First-principles data

compound  case  functional  remark  initial-state oxygen 1s core-electron binding energy minus its mean value in the film without defects [eV]  initial-state O 1s core-level shift (CLS) from the same atom's binding energy in the pristine structure [eV]
glassy InGaZnO<sub>4</sub>  O atom (bonded to 3 In and 1 Zn; 3.19 Å from the defect) at an O vacancy holding one H (charge +1; as H on metal; the missing O was bonded to 2 Ga and 1 Zn; nearest metals Ga at 1.8 Å, Zn at 1.8 Å, Ga at 2.9 Å, Zn at 3.8 Å and Ga at 3.9 Å)  r²SCAN  not checked against measurements; a learned potential made the glass; without the cell's charged background, about 0.2 eV higher per unit of positive charge; with the core hole its sign may differ  0.38  0.08
a-InGaO (In:Ga = 1:1)  O atom (bonded to 2 In and 1 Ga; 3.65 Å from the defect) at an O vacancy (charge 0; the missing O was bonded to 2 In and 1 Ga; nearest metals In at 1.8 Å, In at 2.3 Å, Ga at 3.0 Å, Ga at 3.1 Å and Ga at 3.3 Å)  r²SCAN  not checked against measurements; a learned potential made the glass; with the core hole its sign may differ  -0.76  -0.10
amorphous In-Ga-Zn oxide (In:Ga:Zn = 3:1:2)  O atom (neighbours Ga at 1.81 Å (which has 4 O), In at 2.08 Å (6 O), In at 2.24 Å (5 O); 3.18 Å from the defect) at interstitial H (charge -1; as H on metal; nearest metals In at 1.7 Å, In at 3.1 Å, In at 3.3 Å, Ga at 3.6 Å and Zn at 3.7 Å)  r²SCAN  not checked against measurements; a learned potential made the glass; usually not the lowest form at this charge; without the cell's charged background, about 0.2 eV higher per unit of positive charge; with the core hole its sign may differ  -0.32  -0.34
amorphous In-Ga-Zn-O (In:Ga:Zn = 2:1:3)  O atom (bonded to 1 In, 1 Ga and 2 Zn; 2.64 Å from the defect) at an O vacancy holding two H (charge +2; as one H on metal and a hydroxyl; the missing O was bonded to 1 In and 3 Zn; nearest metals Zn at 1.7 Å, Zn at 2.2 Å, Zn at 2.2 Å, In at 2.5 Å and Zn at 3.0 Å)  r²SCAN  not checked against measurements; a learned potential made the glass; without the cell's charged background, about 0.2 eV higher per unit of positive charge; with the core hole its sign may differ  0.71  0.39
amorphous In-Ga-Zn-O (In:Ga:Zn = 4:1:1)  O atom (bonded to 2 In and 1 Ga; 3.83 Å from the defect) at interstitial H (charge -1; as H on metal; nearest metals In at 1.9 Å, In at 2.0 Å, Ga at 2.8 Å, In at 3.0 Å and In at 3.1 Å)  r²SCAN  not checked against measurements; a learned potential made the glass; usually not the lowest form at this charge; without the cell's charged background, about 0.2 eV higher per unit of positive charge; with the core hole its sign may differ  -0.35  -0.10
amorphous In-Ga-Zn-O (In:Ga:Zn = 5:1:3)  O atom (bonded to 2 In and 1 Ga; 3.67 Å from the defect) at interstitial H (charge +1; as a hydroxyl; nearest metals Zn at 2.4 Å, In at 2.5 Å, In at 2.8 Å, In at 3.0 Å and In at 3.1 Å)  r²SCAN  not checked against measurements; a learned potential made the glass; without the cell's charged background, about 0.2 eV higher per unit of positive charge; with the core hole its sign may differ  -0.14  -0.30
a-InGaO (In:Ga = 3:1)  O atom (bonded to 3 In; to 4 In without the defect; 2.05 Å from the defect) at an O vacancy (charge 0; the missing O was bonded to 4 In; nearest metals In at 1.8 Å, In at 2.2 Å, In at 2.3 Å, In at 2.4 Å and Ga at 3.6 Å)  r²SCAN  not checked against measurements; a learned potential made the glass; with the core hole its sign may differ  -0.03  0.27
a-InZnO (In:Zn = 1:2)  O atom (bonded to 2 In and 2 Zn; 3.21 Å from the defect) at an O vacancy (charge 0; the missing O was bonded to 4 In; nearest metals In at 1.7 Å, In at 1.8 Å, In at 2.5 Å, Zn at 2.9 Å and In at 2.9 Å)  r²SCAN  not checked against measurements; a learned potential made the glass; includes a lasting rearrangement of the glass; with the core hole its sign may differ  0.12  0.23
amorphous In-Ga-Zn-O (In:Ga:Zn = 2:1:1)  O atom (bonded to 4 In; 2.75 Å from the defect) at an O vacancy holding one H (charge -1; as H on metal; the missing O was bonded to 2 In and 2 Zn; nearest metals Zn at 1.5 Å, In at 2.1 Å, In at 2.2 Å, Zn at 2.4 Å and In at 3.4 Å)  r²SCAN  not checked against measurements; a learned potential made the glass; it may ionize in a larger cell; metals trap two of the electrons, and in HSE06 such forms are almost never as stable as charge +1; without the cell's charged background, about 0.2 eV higher per unit of positive charge; with the core hole its sign may differ  0.11  0.13